Simulation summary

- baddeleyite-type hafnium(IV) oxide, molybdenum-on-hafnium substitution, net spin moment: 2 μB for charge -2, 1 μB for charge -3: HISS (remark: one charge is never the lowest (negative U); one charge would lose its carrier to a band; from an extrapolated curve; such values missed their lab check) lattice relaxation energy in charge state -3, starting from the relaxed structure of charge state -2 1.29 eV, Huang-Rhys parameter for charge state -3, from the relaxed geometry of charge state -2 43
- α-quartz silicon(IV) oxide, germanium-on-silicon substitution, net spin moment: 0 μB for charge 0, 1 μB for charge -1: DD-r²SCAN (remark: the same atoms are lower as another defect; such values missed their lab check) lattice relaxation energy in charge state 0, starting from the relaxed structure of charge state -1 3.07 eV
- diamond cubic elemental silicon, arsenic substitutional paired with a selenium substitutional, net spin moment: 0 μB for charge +1, 1 μB for charge 0: HISS (remark: such values missed their lab check) lattice relaxation energy in charge state +1, starting from the relaxed structure of charge state 0 0.03 eV, Huang-Rhys parameter for charge state +1, from the relaxed geometry of charge state 0 1.5, accepting-mode phonon energy ħΩ for charge state +1, along the +1/0 configuration coordinate 24 meV, lattice relaxation energy in charge state 0, starting from the relaxed structure of charge state +1 0.03 eV, Huang-Rhys parameter for charge state 0, from the relaxed geometry of charge state +1 1.4, accepting-mode phonon energy ħΩ for charge state 0, along the +1/0 configuration coordinate 23 meV
- β-Si3N4 (space group P63/m), As on N's site, on the N site with 3 Si neighbours at a mean 1.74 Å, net spin 1 μB at charge +1 and 0 μB at charge 0, in a metastable form at charge +1: r2SCAN (remark: one charge is never the lowest (negative U); from an extrapolated curve; such values missed their lab check) lattice relaxation energy in charge state +1, starting from the relaxed structure of charge state 0 0.80 eV, Huang-Rhys parameter for charge state +1, from the relaxed geometry of charge state 0 18
- 4H-SiC (space group P63mc), Os on Si's site, on the hexagonal site of Si, net spin 0 μB at charge 0 and 1 μB at charge -1: DD-r²SCAN (remark: such values missed their lab check) lattice relaxation energy in charge state 0, starting from the relaxed structure of charge state -1 0.28 eV, Huang-Rhys parameter for charge state 0, from the relaxed geometry of charge state -1 3.4, accepting-mode phonon energy ħΩ for charge state 0, along the 0/-1 configuration coordinate 73 meV, lattice relaxation energy in charge state -1, starting from the relaxed structure of charge state 0 0.27 eV, Huang-Rhys parameter for charge state -1, from the relaxed geometry of charge state 0 3.3, accepting-mode phonon energy ħΩ for charge state -1, along the 0/-1 configuration coordinate 70 meV